First-principles data

According to GGA-PBEsol, Ga3NPSb (P3m1) has an average volume per atom of 20 Å³/atom.
According to GGA-PBEsol, orthorhombic Al2 Co4 Ge1 In1 (Pmmm, orthorhombic) has a heat of formation of -0.3 eV/atom.
According to MACE-MPA-0 (machine-learned potential), orthorhombic Ge3 Se2 Si1 Te2 Zr4 (Fmm2, orthorhombic) (remark: doubtful: it relaxed to a cell whose proportions differ from the given one's by over 8%) has a S-wave velocity of the polycrystalline material of 3.258 km/s and a θD from elastic constants of 392.9 K.
According to DFT-LDA, tetragonal Ag1 Al1 Zr2 (P4/mmm, tetragonal) has a θD from elastic constants of 343.2 K.
According to AM05, orthorhombic As2 In5 P2 Sb1 (Imm2, orthorhombic) (remark: doubtful: it includes the strain energy of another functional's geometry) has a heat of formation of -0.2 eV/atom.
At the PET-OMat-S+D3(BJ) (machine-learned potential) level, monoclinic Ca2 N3 V1 (C2/c, monoclinic) shows a softest optical mode frequency at q = 0 (negative if unstable) of -206.7 cm-1.
According to SCAN+rVV10, CsNaOsO4 (I-4) has an effective mass of electrons of 3.69 mₑ.
At the r2SCAN meta-GGA level, monoclinic Au1 Cu1 K2 Te2 (C2/m, monoclinic) shows a static k value of 8.
According to DFT-LDA, LaAuOS (Cmme) has an average volume per atom of 18 Å³/atom.
According to HSE12s, tetragonal Ba1 Cu2 Mg2 (I4/mmm, tetragonal) (remark: without LO-TO splitting) has a top zone-centre optical mode of 217 cm-1.
At the HSE06+D3(BJ) level, monoclinic As2 Te5 (C2/m, monoclinic) shows an average volume per atom of 29 Å³/atom.
At the HSE06 hybrid DFT level, monoclinic Al1 Ga3 S4 (C2, monoclinic) shows a softest optical mode frequency at q = 0 (negative if unstable) of -122.1 cm-1.